First-principles data

Crystal & System & Method & Remark & ΔH(298 K) of reaction [eV] \\
\hline
reaction WOCl4(g) + 5/2 Si2H6(g) → WSi2(s) + 2 SiCl2(g) + SiO(g) + 15/2 H2(g) & - & CCSD(T) with measured sublimation enthalpies and rev-vdW-DF2's formation energy of the solid & - & -0.15 \\
reaction Ni(iPr-dad)2(g) + 42/5 chd(g) → Ni(s) + 42/5 C6H6(g) + 6 C2H4(g) + 4 HCN(g) + 52/5 H2(g) & chd: 1,3-cyclohexadiene, iPr-dad: 1,4-diisopropyl-1,4-diazabutadiene & ωB97M(2) with measured sublimation enthalpies & the same calculation in ωB97M-V missed its lab check & 7.00 \\
reaction CoCp2(g) + CH3CH2OH(g) → Co(s) + 2 CpH(g) + CH3CHO(g) & - & ωB97M-V with measured sublimation enthalpies & this method missed its lab check & -0.04 \\
reaction Ir(C2H4)2(acac)(g) + 7 H2O(g) → Ir(s) + 9 CO(g) + 29/2 H2(g) & acac: acetylacetonate & ωB97M(2) with measured sublimation enthalpies & the same calculation in ωB97M-V missed its lab check & 10.41 \\
reaction 1/3 [CuI]3(g) + 1/2 H2(g) → Cu(s) + HI(g) & - & CCSD(T) with measured sublimation enthalpies & - & 0.49 \\
10 Ti(CH$_3$)Cl$_3$ + 2 SiHCl$_3$ + 4 H$_2$ → TiSi$_2$ + 9 TiCl$_4$ + 10 CH$_4$ (TiSi$_2$ solid, all other species gaseous) & - & CCSD(T) with measured sublimation enthalpies and rev-vdW-DF2's formation energy of the solid & - & -9.50 \\
5 MoI$_4$ + 3 SiHCl$_3$ + 3 H$_2$ → Mo$_5$Si$_3$ + 10 I2 + 9 HCl (Mo$_5$Si$_3$ solid, all other species gaseous) & - & ωB97M-V with measured sublimation enthalpies and rev-vdW-DF2's formation energy of the solid & this method missed its lab check & 3.92 \\
reaction Rh(MeCp)(chd)(g) + 33/4 O2(g) → Rh(s) + C6H6(g) + 6 CO2(g) + 9/2 H2O(g) & chd: 1,3-cyclohexadiene & CCSD(T) with measured sublimation enthalpies & - & -36.78 \\
reaction of MoF$_6$(g) with 2 SiCl$_4$(g) and 7 H$_2$(g) to give MoSi$_2$(s), 8 HCl(g) and 6 HF(g) & - & ωB97M(2) with measured sublimation enthalpies and rev-vdW-DF2's formation energy of the solid & the same calculation in ωB97M-V missed its lab check & 4.25 \\
reaction WH2Cp2(g) + 5 HCHO(g) → W(s) + 5 C2H2(g) + 5 CO(g) + 6 H2(g) & - & ωB97M(2) with measured sublimation enthalpies & the same calculation in ωB97M-V missed its lab check & 9.94 \\
reaction Ru(hfac)2(CO)2(g) + 5 H2(g) + 6 O2(g) → Ru(s) + 6 CO2(g) + 6 CO(g) + 12 HF(g) & hfac: hexafluoroacetylacetonate & ωB97M(2) with measured sublimation enthalpies & the same calculation in ωB97M-V missed its lab check & -27.51 \\
reaction Ti(C6H6)2(g) + SiH3N(CH3)2(g) → TiSi(s) + 2 C6H6(g) + CH3NCH2(g) + 2 H2(g) & - & CCSD(T) with measured sublimation enthalpies and rev-vdW-DF2's formation energy of the solid & - & -0.26 \\
reaction Ti(CH3)2Cp2(g) + 2 (CH3)3CNH2(g) → Ti(s) + 2 CpH(g) + 2 CH3C(CH3)NH(g) + 4 CH3(g) & - & ωB97M(2) with measured sublimation enthalpies & the same calculation in ωB97M-V missed its lab check & 10.97 \\
reaction 2 Ni(iPr-amd)2(g) + 4 [Al(CH3)2Cl]2(g) → Ni2Al3(s) + 4 Al(iPr-amd)Cl2(g) + Al(CH3)3(g) + 13 CH3(g) & iPr-amd: N,N'-diisopropylacetamidinate & ωB97M(2) with measured sublimation enthalpies and rev-vdW-DF2's formation energy of the solid & the same calculation in ωB97M-V missed its lab check & 16.63 \\
reaction Sc(Me-amd)Cp2(g) + 3/2 SiH3N(CH3)2(g) → ScSi(s) + 27/4 C2H4(g) + 7/2 HCN(g) + 1/2 SiH4(g) & Me-amd: N,N'-dimethylacetamidinate & ωB97M-V with measured sublimation enthalpies and rev-vdW-DF2's formation energy of the solid & this method missed its lab check & 9.12 \\
reaction 5 Ti(N(CH3)2)2Cl2(g) + 22 SiHCl3(g) → Ti5Si3(s) + 19 SiCl4(g) + 10 CH3NCH2(g) + 16 H2(g) & - & CCSD(T) with measured sublimation enthalpies and rev-vdW-DF2's formation energy of the solid & - & 14.13 \\